Simulation summary

GGA-PBEsol predicts that Mn on Nb's site at the 1/2⟨111⟩ edge dislocation in Nb (Im-3m) (Burgers vector 1/2⟨111⟩, line along ⟨112⟩, glide plane (110), one defect per 8.0 Å of line) has a distance r from the core center, most stable site of 0.9 Å.

RPBE predicts that Y at the Cu(111)/Ru(0001) coincidence interface (one solute atom per 0.72 nm², matched at 13:12 surface cells, rotated by 16.1°, Ru strained by -2.7% and -2.7%) (remark: the same calculation in r2SCAN missed its lab check; an idealized interface, with no sites tried inside the Ru; the conductor would break within itself first) has a solute-induced change in the work of separation per solute atom in the Rice-Wang model, solute on the Cu side after fracture (negative = embrittling) of -0.32 eV.

transition-state theory on PBE0-D3(BJ) on r²SCAN+rVV10 geometries gives one NH3 molecule in a-SiOₓ (x = 1.5, Si$_{44}$O$_{66}$ model) (remark: not checked against measurements; the glass is a bond-switching model; may hold only below about 10^3 Pa; for the intact gas, which may also react with the glass; uncertain by an order of magnitude or more; a real film may be far more permeable; in some cells a lower path may be missing, or the gas only turns or shifts at the saddle, or one of the path's saddles is unconfirmed, so the barrier may be too low) a log10 permeability in mol/(m s Pa) at 25 °C (dilute-gas limit, median of 5 cells) of -30.1.

r²SCAN+rVV10 predicts that a N interstitial (N$_{i}$) in gallium aluminum antimonide GaAlSb$_2$ (P$\bar{4}$m2, no. 115) (an ordered alloy) has a nearest-neighbor N-Al distance (charge state 0) of 1.82 Å and a nearest-neighbor N-Al distance (charge state -1) of 1.80 Å.

optB88-vdW//rev-vdW-DF2 predicts that the surface step TaBr_ads → Ta_ads + Br_ads on TaSi$_2$(10$\bar{1}$2) (Si-terminated) with 3.9 Cl per nm² preadsorbed (1.53 nm² cell) (remark: the same calculation in rev-vdW-DF2 missed its lab check on clean surfaces' barriers; the layer rearranges into a higher form than its reference, and a lower one may exist; only an estimate, as no saddle converged) has a reaction barrier measured from the adsorbed reactant of 1.85 eV.

PBEsol on HSE06 geometries gives C on N's site next to S on N's site in BN (F-43m) (charge +1, spin 1/2, about Cs symmetry) a net unpaired spin on all boron atoms combined of 0.20 electrons, a net unpaired spin on all carbon atoms combined of 0.26 electrons, a net unpaired spin on all nitrogen atoms combined of 0.46 electrons and a net unpaired spin on all sulfur atoms combined of 0.08 electrons.

r²SCAN molecular dynamics gives the recoil ejection of Ga(NH2) from the surface of GaN(10$\bar{1}$0) with a single NH$_2$ on each outermost Ga and a single H on each outermost N (kick along the outward normal to the group Ga(NH2) as a whole, which has 3 Ga-N bonds to the surface and whose Ga lies 2.47 Å below the highest atom, 0.99 nm² cell at 0 K, one trajectory after a recoil of 12.65 eV) (remark: may be off, as the trajectory didn't conserve energy well) a ΔPE at 10.3 fs of 1.38 eV, a ΔPE at 20.8 fs of 3.72 eV, a ΔPE at 32.8 fs of 6.12 eV, a ΔPE at 47.8 fs of 7.62 eV, a ΔPE at 68.8 fs of 8.92 eV and a ΔPE at 97.3 fs of 8.75 eV.

optB88-vdW//rev-vdW-DF2 gives the reaction Rh(C2H4)2(acac)* → Rh(CH3C(O)CHC(CH2)O)(C2H4)2* + H* on Rh(211) precovered with 11.2 H per nm² (1.78 nm² cell, acac: acetylacetonate) (remark: the same calculation in rev-vdW-DF2 missed its lab check on clean surfaces' barriers) a reaction barrier measured from the adsorbed reactant of 0.46 eV.

r²SCAN+rVV10 gives the band of the symmetric Mo-C stretch of CH3 bonded to three Mo (one mode per cell) at the reacting site after the step AlMe3 → AlMe2* + Me* on bare Mo(110) (1.1 nm² cell) (remark: such values missed their lab check in r2SCAN+rVV10; the product may have lower forms) an ω$_{harm}$ of 407 1/cm and a harmonic frequency ω of the deuterated analog (D for H) of 393 1/cm.

r²SCAN ΔSCF gives an O–P defect pair (O$_{P}$–P$_{In}$) in InP (indium phosphide) (charge +3, atom: O with 1 P at 1.52 Å, part of the defect) (remark: such values missed their lab check; one k-point can split like atoms by about 0.3 eV) an O 1s core-level shift with respect to O_P in the +1 charge state of 0.70 eV, an initial-state component of the O 1s XPS chemical shift, referenced to oxygen substituting for phosphorus in the +1 charge state of -0.35 eV and a final-state component of the O 1s CLS (vs. O_P with q = +1) of 1.05 eV.

optB86b-vdW gives a 180°-rotated stack of monolayer MgBr$_2$ on monolayer HfSe$_2$ with AbC CbA registry (sites lettered from the bottom, anions in capitals, strained to a common lattice) (remark: not checked against measurements) an electrostatic potential difference (vacuum above minus vacuum below) of 110.1 mV.

HSE06 ΔSCF gives a Ga atom (bonded to 5 O at 1.81 to 2.09 Å; 2.5 Å from the defect's centre; 0.1 Å into the β-Ga2O3 from the interface) at interstitial H (charge +1; 0.1 Å into the amorphous Al2O3 from the interface) in a stack of amorphous Al$_2$O$_3$ on ($\bar{2}$01) β-Ga$_2$O$_3$ (remark: atoms' shifts narrowly missed their lab check; one small model of the interface; the glass has partly ordered) an E$_B$(Ga 2p, with defect) − E$_B$(Ga 2p, same atom without defect) of 0.80 eV.

r²SCAN predicts that an O atom (neighbours Ga at 1.84 Å (which has 4 O), Zn at 1.97 Å (4 O), In at 2.19 Å (5 O); 3.22 Å from the defect) at an O vacancy holding one H (charge 0; as H on metal; the missing O was bonded to 2 In and 2 Zn; nearest metals In at 1.9 Å, Zn at 2.2 Å, In at 2.3 Å, Zn at 2.3 Å and In at 3.3 Å) in In-Ga-Zn oxide (amorphous, 4:2:3 metal atomic ratio) (remark: a learned potential made the glass; this form is never the stable one in HSE06) has an integrated s spin density within the atom's PAW sphere of 0.009 electrons and a p-projected spin density integrated over the atomic PAW sphere of 0.071 electrons.

HSE gives a Cl–F defect pair (Cl$_{O}$–F$_{O}$) in α-alumina (in its lowest form at each charge) (remark: the pair may not be bound; not checked against measurements) a ΔE$_f$ (q = +2, E$_F$ = E$_{VBM}$) at a hydrostatic volume change ΔV/V$_0$ = -1.5% of 376 meV, a ΔE$_f$ (q = +2, E$_F$ = E$_{VBM}$) at a hydrostatic volume change ΔV/V$_0$ = +1.5% of -372 meV, a change in defect formation energy at -2% biaxial strain in the (001) plane for charge state +2, with the Fermi level at the VBM of 703 meV, a change in defect formation energy at +2% biaxial strain in the (001) plane for charge state +2, with the Fermi level at the VBM of -274 meV, a change in defect formation energy at -1% strain under uniaxial stress along [100] for charge state +2, most favorable orientation, Fermi level at the VBM of 102 meV and a change in defect formation energy at +1% strain under uniaxial stress along [100] for charge state +2, most favorable orientation, Fermi level at the VBM of -91 meV.

LDA on r²SCAN+rVV10 geometries gives a zero-bias MIM junction of FE Hf$_{0.5}$Zr$_{0.5}$O$_2$(001) (Pca2_1) with W(110) on both sides (8 cation planes thick, ordered alloy, bcc W strained to fit the film, abrupt single-domain model, polarization counted from cubic fluorite, with Zr in place of all the outermost cations at its top interface) (remark: not checked against measurements) an up-minus-down polarization difference in n-type SBH, averaged over both electrodes of 0.01 eV and an energy difference between polarization states (up minus down) of -0.02 J m-2.

optB88-vdW//rev-vdW-DF2 predicts that the dissociation of adsorbed CHCNH into adsorbed CCNH and H on Pt(111) (remark: the same calculation in rev-vdW-DF2 missed its lab check) has a reaction barrier measured from the adsorbed reactant of 0.96 eV.

RPBE-D3//r²SCAN+rVV10 predicts that dicobalt hexacarbonyl tert-butylacetylene adsorbed on Si0.5Ge0.5(100)-(2×1), with one Cl on each dimer atom (coverage 0.41 per nm², intact) (remark: not checked against measurements; one random arrangement of the alloy) has an adsorption energy (negative if bound) of -0.55 eV.

optB86b-vdW on r²SCAN geometries gives Ni migration by the vacancy mechanism in TiSi (Pnma) (on Si's site, paired with a vacancy of Si, axes b < c < a) (remark: not checked against measurements) an E$_b$(solute–vacancy), with E$_b$ > 0 for attraction of 0.10 eV.

r²SCAN+rVV10 with PBEsol's Born charges and ε∞ predicts that rutile TiO2 with 1 B for Ti and 1 F for O in 16 formula units (lowest arrangement found, stress-free, space group P1, the ideal rutile cell's axes a ≤ b, single domain at 0 K and fixed strain) (remark: this method missed its lab check; the rutile cell can't hold a distortion that may lower it; the cell is polar, so this may be a frozen ferroelectric's response; undoped rutile TiO2 comes out much too soft) has a c-axis large-signal dielectric constant κ for a ±1 MV/cm field swing of 147, a field-induced polarisation along c at 1 MV/cm, stiffer sense of 12.85 μC/cm2, an energy storage density at 1 MV/cm in the stiffer direction along the c axis of 6.10 J/cm³, a P$_{ind}$ (1 MV/cm, c axis, softer polarity) of 13.09 μC/cm2 and a volumetric energy density stored on charging to 1 MV/cm along c with the softer bias polarity of 6.17 J/cm³.

B3LYP-D4/C-PCM gives the first transition state in the aqueous cleavage of the Si-O bond of Si(OSiH3)3-OH (a cluster model of SiO2) by water (helped by acetic acid) (3 further explicit waters, etchant at 1 mol/L, associative path; at this point: Si-O forms) a Si–O_LG distance (LG: leaving group) of 1.662 Å, a modulus of the imaginary frequency ω$_i$ of 91 1/cm, a Si···O distance for the bond being formed of 2.251 Å and a forming bond–leaving group bond angle of 81 degrees.

r²SCAN gives amorphous Ge$_2$As$_3$Se$_5$ with one added Co atom (charge +1, Fermi level at mid-gap, mean over cells' lowest sites) (remark: not checked against measurements; a learned potential made the glass; the guest binds to a flaw of the glass in some cells) a solution energy with bulk cobalt as the reference state of 0.17 eV and a formation energy with μ_Co set to the energy of an isolated Co atom of -4.45 eV.

r²SCAN predicts that an O atom (bonded to 2 In and 1 Ga; 2.89 Å from the defect) at an O vacancy (charge 0; the missing O was bonded to 2 In and 1 Ga; nearest metals Ga at 1.6 Å, In at 2.0 Å, In at 2.6 Å, In at 3.1 Å and In at 3.4 Å) in amorphous oxide of In and Ga in the atomic ratio 2:1 (remark: not checked against measurements; a learned potential made the glass; with the core hole its sign may differ) has an O 1s binding energy shift in the initial-state approximation, relative to the O mean in the pristine film of -0.36 eV and an initial-state chemical shift of the O 1s XPS binding energy from the same atom's defect-free value of -0.01 eV.

r²SCAN gives amorphous Ni$_{50}$Zr$_{50}$ with one added Sn atom (relaxed from the largest voids, mean over sites) (remark: not checked against measurements; a learned potential made the glass) a solution energy with bulk tin as the reference state of -0.48 eV.

RPBE on rescaled r²SCAN geometries gives He at a vacancy trap on the Ni sublattice of Ni$_3$Si (trinickel silicide) (Pm$\bar{3}$m, no. 221) (He next to 8 Ni and 4 Si) (remark: not checked against measurements) a binding energy of interstitial helium to the vacancy excluding ZPE (positive for attraction) of 2.90 eV and a trapping energy of interstitial helium at the vacancy (positive if trapping is favourable, including r2SCAN zero-point energy) of 2.91 eV.

RPBE at r²SCAN's lattice predicts that a C–Sc defect pair (C$_{Si}$–Sc$_{Si}$) in 4H-silicon carbide (4H polytype, charge -1, C1 symmetry) has a mean separation of the defect's carbon atom from 2 neighbouring carbon atoms in a cell of 96 lattice sites sampled at one k-point of 1.616 Å.

r²SCAN gives amorphous W$_2$C with one added Li atom (relaxed from the largest voids, mean over sites) (remark: a learned potential made the glass) a Bader effective charge of Li at its stable site, positive for electron loss of 0.82 e, a Bader volume of Li at rest of 2.6 Å3, a local moment on the Li atom at its resting site of 0 μ_B and a shortest Li–X distance (X = any atom), relaxed geometry of 2.00 Å.

r²SCAN+rVV10 gives the reaction Si-O + H2O → Si-OH + H-O of one molecule with one Si-O bond in vitreous TiSi$_2$O$_6$ (at one 1.61 Å bond picked as typical, with the attacked Si bonded to 4 O, and the leaving O to 2 Si at an angle of 155° to the bond) (remark: barely checked against measurements; a learned potential made the glass; other bonds change too; probably about 0.2 eV too low, to judge by coupled cluster on molecules; the search is unsure in glasses with a metal; includes the molecule's move from another atom, where it may react more easily) an activation barrier ΔE‡ referenced to the molecule's most stable precursor state at the bond of 1.76 eV.

r²SCAN gives a Zn atom (bonded to 4 O; 3.69 Å from the defect) at interstitial H (charge -1; as a hydroxyl; nearest metals Zn at 2.6 Å, Zn at 2.7 Å, Zn at 2.9 Å, Ga at 3.0 Å and In at 3.2 Å) in In-Ga-Zn oxide (amorphous, 1:3:6 metal atomic ratio) (remark: such values missed their lab check; a learned potential made the glass; it may ionize in a larger cell; metals trap two of the electrons, and in HSE06 such forms are almost never as stable as charge +1) a QCC C_Q for Zn-67 of 16.3 MHz and an electric-field-gradient (EFG) asymmetry η of 0.36.

rev-vdW-DF2 predicts that the reaction Al(CH3)2(Cp)* → Al(CH3)(Cp)* + CH3* on Al/Co-terminated CoAl(110) (remark: this method missed its lab check; an adsorbate's ring lies on the surface, and has nearly left its metal; no saddle, as the path falls straight to the products; the top lies below the separated reactants or products) has an energy barrier of the proposed pathway from the adsorbed reactant of -0.06 eV.

r²SCAN gives an In atom (bonded to 6 O; 3.92 Å from the defect) at interstitial H (charge +1; as a hydroxyl; nearest metals Ga at 2.5 Å, In at 2.6 Å, In at 2.8 Å, In at 2.8 Å and In at 3.1 Å) in amorphous In-Ga-Zn oxide (In:Ga:Zn = 2:3:1) (remark: such values missed their lab check, which had only other elements; a learned potential made the glass; the sign means little, as η is near 1) an indium-115 quadrupolar coupling C_Q of -74 MHz and an electric-field-gradient (EFG) asymmetry η of 0.94.

HSE06 on r²SCAN+rVV10 geometries gives Pca2₁ ZrO$_2$ with Al on 3.12% and V on 3.12% of the cation sites (stress-free, one quasi-random Zr30AlVO64 cell, uniform polarization reversal with the polar and spacer layers swapping roles) a calculated E$_{gap}$ (at the transition state) of 3.52 eV.

rev-vdW-DF2 gives the band of the N-H stretch of weakly hydrogen-bonded NH bonded to two Si (one mode per cell) at the reacting site after the step Ru(chd)(CO)3 → Ru(chd)(CO)2* + CO (chd = 1,3-cyclohexadiene) on β-Si$_3$N$_4$(0001) with 6.0 NH$_2$/nm² and 6.0 NH/nm² (1.5 nm² cell) (remark: the product may have lower forms) an average interatomic distance in the bonds that stretch of 1.027 Å.